Cu(111) slab, initially bare, with O surface coverage of 1.5 atoms per square nanometre, 0.66 nm² cell by r2SCAN+rVV10 => mean Bader charge before the modification (surface Cu bonded to 1 O of the added atoms) -0.03 e, mean Bader charge after the modification (surface Cu bonded to 1 O of the added atoms) 0.26 e, mean length of the intact back bonds to Cu before the modification (surface Cu bonded to 1 O of the added atoms) 2.513 Å, mean length of the intact back bonds to Cu after the modification (surface Cu bonded to 1 O of the added atoms) 2.557 Å
rearranged NH2/NH-terminated amorphous Si3N4 after replacement of 3.4 NH2/nm² with Cl, 1.16 nm² cell by r2SCAN+rVV10 (remark: a rebuilt layer, which a real surface needn't reach; one patch of a glass that a learned potential made) => mean Bader charge before the modification (surface Si bonded to 1 Cl of the added atoms) 3.20 e, mean Bader charge after the modification (surface Si bonded to 1 Cl of the added atoms) 3.17 e, mean length of the intact back bonds to N before the modification (surface Si bonded to 1 Cl of the added atoms) 1.742 Å, mean length of the intact back bonds to N after the modification (surface Si bonded to 1 Cl of the added atoms) 1.728 Å
initially bare anatase TiO2(101), after replacing 0.9 O per nm² by S, 1.16 nm² cell by r2SCAN+rVV10 => mean Bader charge before the modification (surface Ti bonded to 1 S of the added atoms) 2.31 e, mean Bader charge after the modification (surface Ti bonded to 1 S of the added atoms) 2.22 e, mean length of the intact back bonds to O before the modification (surface Ti bonded to 1 S of the added atoms) 1.971 Å, mean length of the intact back bonds to O after the modification (surface Ti bonded to 1 S of the added atoms) 1.955 Å
AlN(0001) with every outermost Al singly capped (NH2:NH3 = 3:1), after adsorptive uptake of 4.0 HF nm⁻², 1.00 nm² cell by r2SCAN+rVV10 (remark: the polar slab has an unscreened field) => mean Bader charge before the modification (surface N bonded to 1 H of the added atoms) -1.53 e, mean Bader charge after the modification (surface N bonded to 1 H of the added atoms) -1.43 e
initially bare monoclinic HfO2(-111), after adsorbing 6.9 HF per nm², 1.31 nm² cell by r2SCAN+rVV10 (remark: a rebuilt layer, which a real surface needn't reach) => mean Bader charge before the modification (surface Hf bonded to 1 F of the added atoms) 2.69 e, mean Bader charge after the modification (surface Hf bonded to 1 F of the added atoms) 2.74 e, mean length of the intact back bonds to O before the modification (surface Hf bonded to 1 F of the added atoms) 2.153 Å, mean length of the intact back bonds to O after the modification (surface Hf bonded to 1 F of the added atoms) 2.152 Å
silicon (111) surface, fully hydrogen-terminated with one H per top Si atom, after adsorbing 3.5 HF per nm², 1.15 nm² cell by r2SCAN+rVV10 (remark: a rebuilt layer, which a real surface needn't reach) => mean Bader charge before the modification (lifted surface Si bonded to 3 F of the added atoms) 0.67 e, mean Bader charge after the modification (lifted surface Si bonded to 3 F of the added atoms) 2.10 e
hydroxylated wurtzite ZnO(0001) with 5.6 nm⁻² bridging OH, dosed to an adsorbed HCl coverage of 7.4 nm⁻², 1.08 nm² cell by r2SCAN+rVV10 (remark: a rebuilt layer, which a real surface needn't reach; the polar slab has an unscreened field) => mean Bader charge before the modification (lifted surface O bonded to 1 H of the added atoms) -1.27 e, mean Bader charge after the modification (lifted surface O bonded to 1 H of the added atoms) -1.25 e, mean length of the intact back bonds to Zn before the modification (lifted surface O bonded to 1 H of the added atoms) 2.000 Å, mean length of the intact back bonds to Zn after the modification (lifted surface O bonded to 1 H of the added atoms) 1.929 Å
2D MoS2 (one monolayer thick) after uptake of 11.5 H atoms per nm², 1.40 nm² cell by r2SCAN+rVV10 (remark: a rebuilt layer, which a real surface needn't reach) => mean Bader charge before the modification (surface Mo bonded to 2 H of the added atoms) 1.33 e, mean Bader charge after the modification (surface Mo bonded to 2 H of the added atoms) 1.34 e, mean length of the intact back bonds to S before the modification (surface Mo bonded to 2 H of the added atoms) 2.403 Å, mean length of the intact back bonds to S after the modification (surface Mo bonded to 2 H of the added atoms) 2.394 Å